DFT results

We ran HSE06 hybrid DFT on the C–H complex (C_As–H_i) in zinc-blende AlAs (most favourable atomic arrangement for each defect charge) (remark: not checked against measurements) and found that its ΔE_form at ε_vol = -1.5% (hydrostatic), q = -2, EF at VBM is -185 meV, its ΔE_form at ε_vol = +1.5% (hydrostatic), q = -2, EF at VBM is 176 meV, its E_f(ε) − E_f(0) for charge state q = -2 with EF at the VBM, biaxial strain ε = -2% in the (001) plane, most favorable orientation is -422 meV, its E_f(ε) − E_f(0) for charge state q = -2 with EF at the VBM, biaxial strain ε = +2% in the (001) plane, most favorable orientation is -37 meV, its E_form(ε = -1%) − E_form(ε = 0), uniaxial σ ∥ [110], q = -2, EF = EV, lowest-energy orientation is -189 meV and its E_form(ε = +1%) − E_form(ε = 0), uniaxial σ ∥ [110], q = -2, EF = EV, lowest-energy orientation is -12 meV.

When the 180° domain wall on (11-20) in wurtzite Al0.667Yb0.333N (the armchair inversion boundary, one random arrangement of 240 sites) is calculated with PBEsol on r2SCAN+rVV10 geometries (remark: not checked against measurements; the path didn't fully converge), the average barrier to domain-wall displacement by one step with the wall constrained to stay planar is 150 mJ/m².

When half-Heusler MgPdSb is calculated with r2SCAN meta-GGA (remark: not checked against measurements), the fraction of the Fermi surface area on open sheets is 91 % and the closed hole pockets, proportion of FS area is 9 %.

We ran rev-vdW-DF2 on an ordered monolayer of the phosphonic acid C12H11O3P (R-PO(OH)2 → RPO3H* + H*, R = biphenyl-4-yl, H* on a surface anion) on pristine m-HfO2(-111) (areal density 2.29 nm⁻², 1-molecule supercell) (remark: this kind of calculation missed its lab check; such changes were mostly too negative) and found that its work function change upon coating (vacuum level shift, no band bending) is -0.99 eV.

We ran ωB97M-V//r2SCAN+rVV10 on the reaction PH3(g) → PH2* + H* (dissociative adsorption; PH2 goes to the Si atom and H to the C atom) at an atom of a step's edge and a top atom bonded to it (bare C and bare Si) on stepped 4H-SiC(0001) surface with bilayer steps, H-terminated except at the reaction site (2.62 nm² supercell) (remark: not checked against measurements) and found that its binding energy before reaction (negative if bound) is -1.06 eV and its reaction energy ΔE, separated reactants → product is -3.23 eV.

We ran rev-vdW-DF2 on CH3NCH2 surface species on a NiSi2(111) slab with silicon termination (remark: this method missed its lab check) and found that its adsorption energy ΔE_ads (exothermic negative) is -1.36 eV and its formation energy (gas-phase references: CH4, NH3, H2) is 1.75 eV.

We ran r2SCAN meta-GGA on slip by 1/3[1-100] on (0001) in InN (P63mc) (in the glide set) (remark: not checked against measurements) and found that its unstable stacking-fault energy, relaxed only along the normal is 1454 mJ/m², its position of the unstable stacking fault as a fraction of the slip vector (normal relaxation only) is 0.5, its maximum restoring stress, relaxation along the plane normal only is 22.69 GPa and its generalized stacking fault energy (GSFE) at the end of the slip path, relaxed only normal to the fault plane is 85.6 mJ/m².

When a Si atom (bonded to 3 Si at 2.26 to 2.29 Å; 0.0 Å from the defect's centre; 1.1 Å into the Si from the Si/SiO2 interface at the channel's upper face) at a Si dangling bond (backed by three Si) (charge 0; spin moment 1 μB; 1.1 Å into the Si from the Si/SiO2 interface at the channel's upper face) in a stack of HfO2/nitrided SiO2 on Si(001) is calculated with HSE06 hybrid DFT (remark: one small model of the interface), the q_Si (IAO, ground state) is -0.07 e.

When the aqueous cleavage of the Si-Si bond of Si(OH)3-SiH3 (a cluster model of silicon) by F⁻ (6 further explicit waters, etchant at 1 mol/L, associative path) is calculated with r2SCAN-D4/SMD//B3LYP-D4 (remark: this method missed its lab check; the change with temperature is unreliable), the log10 k (Eyring, per bond, k in s⁻¹, 80 °C, 1 M etchant) is 5.0.

When CoCp2 adsorbed on bare Si0.5Ge0.5(100), with buckled dimers (p(2×2)) (molecular adsorption, coverage 0.82 nm⁻²) is calculated with ωB97M-V//r2SCAN+rVV10 (remark: the same calculation in r2SCAN+rVV10 missed its lab check; partly dissociated, with a bond stretched by over 18%; one random arrangement of the alloy), the adsorbate binding energy Eb (more negative = stronger binding) is -1.76 eV.

When P on Al's site in wurtzite AlN (P63mc) (charge +1, spin 1/2, about Cs symmetry, nucleus: Al with 4 N at 1.88 to 1.90 Å, 5.18 Å from the atom with the most spin, mean of 2 alike) is calculated with PBEsol on HSE06 geometries (remark: this charge is never the stable one; the isotropic part lacks core polarization), the isotropic hyperfine parameter a for ²⁷Al is 16.7 MHz and the ²⁷Al dipolar hyperfine coupling b (A∥ = a_iso + 2b) is 0.49 MHz.

We ran r2SCAN + a Boltzmann size-effect model on cubic YMgCu4 (F-43m, #216) (single-crystalline, (110) top surface, in-plane current with I ⟂ [1-10], specularity parameter p = 0 at all surfaces) (remark: not checked against measurements; its bulk resistivity comes from a calculation that missed its lab check) and found that its resistivity at 295 K for a film thickness of 5 nm is 27.1 μΩ-cm, its resistivity at 295 K for a film thickness of 10 nm is 20.2 μΩ-cm and its resistivity at 295 K for a film thickness of 20 nm is 16.5 μΩ-cm.

We ran LAK on r2SCAN geometries on an O atom (bonded to 1 In and 2 Ga at 1.87 to 2.20 Å) in a-InGaZnO4 at a low density of 5.24 g/cm³ (pristine, quenched model 5) (remark: such values missed their lab check; a learned potential made the glass) and found that its C_Q(¹⁷O) is 6.26 MHz.

We ran ωB97M-V//ωB97X-D3(BJ) on gaseous La(vinyl)Cl2 (name: dichloro(vinyl)lanthanum) (remark: not checked against measurements) and found that its vertical IP is 9.55 eV, its adiabatic ionization energy (rearranged cation) is 8.30 eV, its vertical electron affinity EA_v is 0.81 eV, its adiabatic electron affinity EA_ad is 0.97 eV and its vertical photodetachment energy of the anion is 1.11 eV.

We ran r2SCAN meta-GGA on a bcc Mo bicrystal with P at its Σ3 (110) twist boundary (area per solute atom of 0.84 nm²) (remark: not checked against measurements) and found that its solute energy at the fracture surface, left in place after cleavage, relative to substitutional solution in bulk Mo (negative = segregates) is -2.02 eV.

When the C54 TiSi2(001) / 7.7 Cl atoms per nm² / bcc Mo(110) junction (stack reads bottom to top, 4-to-11 surface-cell matching with strain ≤ 2%, crystal-to-crystal rotation of close-packed rows 13°, lattice constants a < b < c) is calculated with PBEsol + Landauer transport (remark: the same calculation in r2SCAN missed its lab check on sharp joins of pure metals; an idealized interface; a lower structure may exist), the specific resistance (resistance × area) is 3.24 fΩ m², the avg. electron reflectance as seen from the bottom TiSi2 side is 59.1 %, the mean electron reflection probability for incidence from the upper Mo is 81.7 % and the Landauer conductance per unit area is 0.2172 ×10¹⁵ S/m².

When missing O atom near the interface of amorphous Al2O3 with amorphous InGaZn4O7 (at a depth of 5.0 Å in amorphous InGaZn4O7 from interface 1, with 1 Ga and 3 Zn nearest neighbors) is calculated with HISS (remark: one site in one model; shallow levels aren't counted; includes a wider rearrangement of the stack; a lower structure may be missing), the equilibrium charge state for EF = E_VBM of a-InGaZn4O7 is 2 e and the stable charge state with the Fermi level at the conduction band minimum of a-InGaZn4O7 is 0.00 e.

When a single oxygen vacancy flanked by 2 N that substitute for 2 O, near the interface of amorphous Al2O3 on amorphous InGaZnO4 (2.0 Å deep in a-Al2O3, measured from interface 1) is calculated with HISS (remark: one site in one model; includes a wider rearrangement of the stack; the same calculation in HSE06 missed its lab check), the Fermi level above the amorphous InGaZnO4 VBM at which charge states +3 and +1 have equal formation energy is 2.14 eV.

When tetrakis(dimethylamido)hafnium adsorbed on a full inhibitor layer of butyl(dimethylamino)dimethylsilane (bound by SiMe2(nBu)(NMe2) + H* → SiC6H15* + C2H7N; 2.1 per nm²) on amorphous SiO2 surface with an OH density of 4.1 nm⁻² (surface cell area 1.45 nm²) is calculated with r2SCAN+rVV10 (remark: one patch of a glass that a learned potential made; the slab has a lower form), the minimum interatomic distance between H of the adsorbed molecule and O of the substrate surface is 2.32 Å, the h(Hf) of the precursor above the uppermost heavy atom of the unperturbed layer is 0.4 Å and the sum of the Bader net atomic charges over the adsorbed molecule is 0.02 e.

When O/c-TaN(100) (cubic phase) with 15.6 O atoms nm⁻² adsorbed on the originally clean surface (0.77 nm² supercell) is calculated with r2SCAN+rVV10 (remark: a rebuilt layer, which a real surface needn't reach; from a provisional projection; r2SCAN+rVV10's magnetism here may be an artefact; the slab may be too thin; the starting surface has a lower form), the average Ta-N back-bond ICOHP before surface modification (bonds that stay intact, surface Ta that receives 3 added O) is -3.92 eV and the average Ta-N back-bond ICOHP after surface modification (unbroken bonds, surface Ta with 3 added O) is -3.63 eV.

We ran RPBE on an Pt(110) substrate with a pseudomorphic Cu coating (remark: the same calculation in r2SCAN+rVV10 missed its lab check on wetting; two layers have merged into one denser, buckled layer) and found that its formation energy per atom of monolayer 3 relative to the unstrained bulk metal is -0.04 eV.

When the gas-phase ligand exchange NbCl5 + Al(C2H5)3 → Nb(C2H5)Cl4 + Al(C2H5)2Cl is calculated with ωB97X-D3(BJ), the r(Nb–Cl) of the reacting bond in the first reactant is 2.30 Å, the Nb–Cl Mayer bond order in the first reactant (reacting bond) is 1.13, the Hirshfeld partial charge on the Nb atom of the first reactant is 0.74 e, the bond distance d(Al–C) (reactant 2, reacting bond) is 1.96 Å, the Al-C Mayer BO (reacting bond, reactant 2) is 1.03 and the Hirshfeld partial charge on the Al atom of the second reactant is 0.57 e.

When an O atom (bonded to Ti of the surface) of reacted N2O (split into N2 (with no bond to the surface) and O (on Ti)) on TiN(111) with a complete O monolayer at the would-be N positions and 1/3 ML of H bound to O (θ = 1.08 nm⁻²) is calculated with RPBE ΔSCF on r2SCAN+rVV10 geometries (remark: its lab check passed, but had no case like this; an idealized termination; other products may be lower), the binding energy of the O 1s photoemission line (zero at the Fermi level, calibrated using one measured line) is 529.19 eV.

We ran RPBE on interstitial N at the metastable form of the coincidence interface of Si-terminated NiSi2(111) with O-terminated α-quartz SiO2(0001) (one solute atom per 0.88 nm², matched at 7:4 surface cells, rotated by 19.1°, SiO2 strained by 2.4% and 2.4%) (remark: the same calculation in r2SCAN missed its lab check; an idealized interface, with no sites tried inside the SiO2; the partner has distorted; the clean interface may be only metastable; the fracture surfaces are metastable; the conductor would break within itself first; the bare oxygen-rich face may have a lower form) and found that its solute-induced change in the work of separation per solute atom in the Rice-Wang model, solute on the NiSi2 side after fracture (negative = embrittling) is -0.32 eV.

We ran RPBE//rev-vdW-DF2 on the reaction Ru(dmpd)2(g) + 7 HCHO(g) → Ru(s) + 7 C2H2(g) + 7 CO(g) + 11 H2(g) (dmpd: 2,4-dimethylpentadienyl) (remark: this method missed its lab check, putting depositions too far uphill) and found that its reaction energy from total electronic energies is 17.97 eV, its ΔG at 200 °C with each gas at 1 bar is 3.77 eV, its ΔG at 300 °C with each gas at 1 bar is 1.36 eV and its ΔG at 400 °C with each gas at 1 bar is -1.07 eV.

We ran B3LYP-D4/C-PCM with no outer waters on [MoO3(C6H4NO2)(H2O)]⁻ dissolved in water (distorted octahedral, singlet, ligand bound by 1 carboxyl O and 1 ring N; ligand, in any protonation state: picolinate) and found that its largest harmonic vibrational wave number ν̃ is 3833 cm^-1.

We ran DFT-LDA on a rutile cell of 8 TiO2 formula units with 1 Ti replaced with Zn and 2 H inserted interstitially (most stable arrangement identified, unstressed, Cm (No. 8), ideal rutile frame with a ≤ b, mechanically clamped monodomain at 0 K) (remark: the same calculation in r2SCAN+rVV10 missed its lab check; undoped rutile TiO2 comes out much too soft) and found that its average static dielectric constant is 59.2, its total (electronic + ionic) dielectric constant along a is 47.1, its εb(0) is 47.7 and its static dielectric tensor component εcc is 82.9.

We ran r2SCAN+rVV10 on the reaction NH3 → NH2* + H* (dissociative adsorption) on bare α-Al2O3(0001) (1.37 nm² cell) and found that its QTAIM (Bader) charge of the reacting O atom at the transition state is -1.60 e, its QTAIM (Bader) charge of the reacting Al atom at the transition state is 2.56 e, its QTAIM (Bader) charge of the reacting N atom at the transition state is -1.45 e and its QTAIM (Bader) charge of the reacting H atom at the transition state is 0.63 e.

We ran r2SCAN meta-GGA on an ordered substitutional alloy with In occupying 1/4 of the Ga sites in GaN (P63mc, #186) (wurtzite, charge-neutral Ga3InN4 supercell, space group P3m1, In occupying entire (0001) planes, uniaxial tension along [0001], other stress components relaxed) and found that its strain perpendicular to both the pulling direction and [2-1-10] at 14% axial extension is -1.6 %, its strain perpendicular to both the pulling direction and [2-1-10] at 14.6% axial extension is -1.6 %, its strain perpendicular to both the pulling direction and [2-1-10] at 15% axial extension is -1.6 %, its strain perpendicular to both the pulling direction and [2-1-10] at 15.6% axial extension is -1.5 %, its strain perpendicular to both the pulling direction and [2-1-10] at 16.2% axial extension is -1.5 % and its strain perpendicular to both the pulling direction and [2-1-10] at 17.5% axial extension is -1.2 %.

We ran B2GP-PLYP-D3(BJ)//ωB97X-D3(BJ) on the gas-phase ion-pair formation e⁻ + Ag(allyl) → Ag⁺ + allyl⁻ + e⁻ (remark: not checked against measurements) and found that its minimum energy thermochemically required for the reaction at 0 K is 8.39 eV.

We ran LAK on r2SCAN geometries on an O atom (neighbours Ga at 1.79 Å (which has 3 O), Zn at 1.91 Å (4 O), Zn at 1.94 Å (4 O); 3.23 Å from the defect) at an O vacancy (charge +1; the missing O was bonded to 1 Ga and 2 Zn; nearest metals Ga at 1.6 Å, Zn at 1.7 Å, Zn at 2.6 Å, Ga at 3.0 Å and Zn at 3.7 Å) in amorphous In-Ga-Zn oxide (In:Ga:Zn = 1:3:6) (remark: a learned potential made the glass; this form is never the stable one in HSE06) and found that its spin-up minus spin-down s-electron count in the atomic PAW sphere is 0.003 electrons and its atomic p spin population (PAW sphere) is 0.066 electrons.

When polar orthorhombic (Pca21) ZrO2 with Al on 6.25% of the cation sites, Ga on 6.25% of the cation sites and compensating vacancies on 3.12% of the O sites (stress-free, one quasi-random Zr28Al2Ga2O62 cell) is calculated with HSE06 on r2SCAN+rVV10 geometries (remark: not checked against measurements; the polar phase is strongly distorted), the calculated bandgap (counting any defect levels) is 5.44 eV.